Calculated properties

At the DFT-HSE06 level, an interstitial hydrogen atom neighboring the hafnium vacancy in HZO (HfZrO4) (Pc, No. 7) (compositionally ordered alloy) (remark: the host may rearrange around v_Hf–H_i(+2); a lower state of v_Hf–H_i(+2) may be missing; v_Hf(0) can rearrange into a lower defect; the host may rearrange around v_Hf(0); v_Hf can rearrange into a lower defect) shows a binding energy (positive if they attract) (v_Hf(0) + H_i(+1) + h⁺ → v_Hf–H_i(+2)) of 1.60 eV.
According to r2SCAN+U+rVV10, Sn2VI6 (C2/m, No. 12) has a shortest contact between layers of 4.13 Å.